Computed values

cobalt on Sc sites in the Al$_{3}$Sc(111) / Ta-terminated WC-type TaN(0001) coincidence interface, most stable site, solute coverage 1 atom per 0.87 nm², 1:4 coincidence cell, 0° rotation, TaN strained -1.6% and -1.6%; DFT-r2SCAN (remark: an idealized interface, with no sites tried inside the TaN); distance between the cobalt solute and its closest aluminum neighbor: 2.62 Å; distance between the cobalt solute and its closest tantalum neighbor: 3.13 Å; Bader partial charge of the Co impurity atom: -0.91 e; Hirshfeld magnetic moment of the Co solute: 1.22 Bohr magnetons; Voronoi cell volume of the Co solute: 16.0 Å³